First-principles data

In5Te6 (C2/m), neutral C interstitial, 33-atom cell, In-rich | HSE (remark: doubtful: it includes the strain energy of another functional's geometry) | defect formation energy 3.6 eV
monoclinic MgZn5S2Se4 (#8), neutral Mg antisite on the Zn site (Mg_Zn) (site 5 of 5), 24-atom supercell, referenced to the pure elements | rev-vdW-DF2 (remark: doubtful: it includes the strain energy of another functional's geometry) | defect formation energy -1.1 eV
monoclinic NaO2Br (#14), neutral O vacancy (V_O) (4-fold site), 32-atom supercell, referenced to the pure elements | r²SCAN | defect formation energy 0.1 eV
orthorhombic BaMg2MnSe4 (#63), neutral Mg vacancy (V_Mg), 32-atom supercell, referenced to the pure elements | MACE-MPA-0 (machine-learned potential) | defect formation energy 2.4 eV
monoclinic MgSc6HfN8 (#12), neutral N vacancy (V_N) (next to 1 Mg and 5 Sc), 48-atom supercell, referenced to the pure elements | GGA-PBEsol | defect formation energy 3.2 eV
HfTiMn4 (F-43m), neutral Hf-on-Ti antisite, 24-atom cell, from the pure elements | optB88-vdW (remark: doubtful: it includes the strain energy of another functional's geometry) | defect formation energy -0.1 eV
orthorhombic EuBrI (#62), neutral I vacancy (V_I), 24-atom supercell, referenced to the pure elements | HSE (remark: doubtful: it includes the strain energy of another functional's geometry) | defect formation energy 3.4 eV
tetragonal CaRhSiN (#129), neutral N antisite on the Si site (N_Si), 32-atom supercell, referenced to the pure elements | HSE (remark: doubtful: it includes the strain energy of another functional's geometry) | defect formation energy 4.1 eV
monoclinic RbK3Au2Sb2 (#6), neutral Rb vacancy (V_Rb), 32-atom supercell, referenced to the pure elements | r²SCAN (remark: doubtful: it includes the strain energy of another functional's geometry) | defect formation energy 1.6 eV
hexagonal Hf2Fe3Sn (#194), neutral Sn vacancy (V_Sn), 36-atom supercell, referenced to the pure elements | r²SCAN | defect formation energy 3.1 eV
cubic MgRhPdGa (#216), neutral Ga antisite on the Pd site (Ga_Pd), 32-atom supercell, referenced to the pure elements | SCAN (remark: doubtful: it includes the strain energy of another functional's geometry) | defect formation energy 2.0 eV
cubic NbCo4Pt (#216), neutral Pt antisite on the Co site (Pt_Co), 24-atom supercell, referenced to the pure elements | GGA-PBEsol | defect formation energy 0.1 eV
cubic ScHf3N4 (#221), neutral N vacancy (V_N) (next to 6 Hf), 32-atom supercell, referenced to the pure elements | r2SCAN+D3(BJ) | defect formation energy 4.0 eV
tetragonal TaNbCo5Ni (#123), neutral Ni vacancy (V_Ni), 32-atom supercell, referenced to the pure elements | MACE-MPA-0 (machine-learned potential) | defect formation energy 2.3 eV
tetragonal FeNi6Zn (#123), neutral Ni vacancy (V_Ni) (next to 4 Fe and 8 Ni), 32-atom supercell, referenced to the pure elements | SevenNet-l3i5 (machine-learned potential) | defect formation energy 1.3 eV
orthorhombic Ti2TaNbC4 (#47), neutral C vacancy (V_C) (next to 2 Nb, 2 Ta and 2 Ti), 32-atom supercell, referenced to the pure elements | r2SCAN+SOC (remark: doubtful: it includes the strain energy of another functional's geometry) | defect formation energy 0.9 eV
monoclinic MnBi2S4 (#12), neutral Bi vacancy (V_Bi) (7-fold site), 28-atom supercell, referenced to the pure elements | r²SCAN (remark: not the ground state) | defect formation energy 2.5 eV
tetragonal CaMg14Zr (#123), neutral Mg vacancy (V_Mg) (site 1 of 5), 32-atom supercell, referenced to the pure elements | HSE (remark: doubtful: it includes the strain energy of another functional's geometry) | defect formation energy 1.1 eV
orthorhombic Fe5Ni3 (#65), neutral Ni vacancy (V_Ni) (next to 10 Fe and 2 Ni), supercell size: 32 atoms, chemical potential limit: Ni-rich | GGA-PBEsol | defect formation energy 2.3 eV
ScSbSe2Te, neutral Se vacancy (V_Se) (next to 2 Sb and 1 Sc) in a sheet, 30-atom supercell, referenced to the pure elements | LDA (remark: doubtful: it includes the strain energy of another functional's geometry) | defect formation energy 2.2 eV
cubic Mo3Ni (#223), neutral Ni vacancy (V_Ni), supercell size: 32 atoms, chemical potential limit: Mo-rich | GGA-PBEsol | defect formation energy 3.0 eV
monoclinic La3Pt2Zn4 (#12), neutral Zn vacancy (V_Zn) (next to 1 Pt and 2 Zn), 27-atom supercell, referenced to the pure elements | GGA-PBEsol | defect formation energy 1.1 eV
cubic Nb2MoRu (#225), neutral Ru vacancy (V_Ru), 32-atom supercell, referenced to the pure elements | PET-OMAD-S (machine-learned potential) | defect formation energy 2.9 eV
tetragonal BaLa2Zn3 (#123), neutral Zn vacancy (V_Zn) (13-fold site), 24-atom supercell, referenced to the pure elements | HSE (remark: doubtful: it includes the strain energy of another functional's geometry) | defect formation energy 0.9 eV
monoclinic MgCd2Zn4O7 (#8), neutral Cd vacancy (V_Cd) (site 2 of 2), 42-atom supercell, referenced to the pure elements | r²SCAN | defect formation energy 3.8 eV
trigonal CsRbHgF6 (#156), neutral Cs interstitial (Cs_i), 27-atom supercell, referenced to the pure elements | r2SCAN+D4 | defect formation energy -2.5 eV
trigonal Y3Pt2AgIn3 (#157), neutral In vacancy (V_In), 27-atom supercell, referenced to the pure elements | r2SCAN+SOC (remark: doubtful: it includes the strain energy of another functional's geometry) | defect formation energy 1.3 eV
orthorhombic SrMgInAl2 (#44), neutral Mg antisite on the Al site (Mg_Al) (8-fold site), 25-atom supercell, referenced to the pure elements | GGA-PBEsol | defect formation energy 0.1 eV
orthorhombic Hf6MnZn5 (#71), neutral Zn vacancy (V_Zn) (next to 8 Hf, 2 Mn and 4 Zn), 24-atom supercell, referenced to the pure elements | PET-OMat-S (machine-learned potential) | defect formation energy 1.5 eV
trigonal HfNb2VN4 (#156), neutral Hf antisite on the Nb site (Hf_Nb) (site 1 of 2), 32-atom supercell, referenced to the pure elements | GGA-PBEsol | defect formation energy -0.8 eV
trigonal Zr8In2C3N3 (#164), neutral C vacancy (V_C) (site 1 of 2), 48-atom supercell, referenced to the pure elements | GGA-PBEsol | defect formation energy 1.8 eV
trigonal TaW3S7Te (#156), neutral S vacancy (V_S) (site 7 of 7), 36-atom supercell, referenced to the pure elements | SevenNet-l3i5 (machine-learned potential) (remark: doubtful: it includes the strain energy of another functional's geometry) | defect formation energy 2.3 eV